First-principles data

Cr(SO4)F (P-1) by r2SCAN+U → net spin moment 0.00 μB/atom
RbNdW2O8 (C2/c) by DFT-r2SCAN → electron density-of-states effective mass 6.3 m_e, effective density of states for electrons at room temperature 4e+20 per cm³, energy offset of the second conduction band from the first 0.08 eV, hole effective mass 6.0 m_e, hole DOS effective mass 12 m_e, VB effective density of states at room temperature 1e+21 per cm³